| Formula | Space group | System | Method | Result |
|---|---|---|---|---|
| Lu4O4HF3 | Pm | - | DFT-PBEsol | bulk modulus 146 GPa |
| AgBrCl | P21/m | - | vdW-DF3-opt2 | E_form -0.49 eV atom⁻¹ |
| V3MoSe2Te6 | P3m1 | on the lattice of W3MoSe2Te6 | DFT (LDA) | magnetic moment per atom 0.11 Bohr magnetons per atom |
| Y2SiMoO8 | I-4 | +1.2% biaxial strain in the (001) plane | DFT (r2SCAN) | atomic volume 11.8 Å³/atom |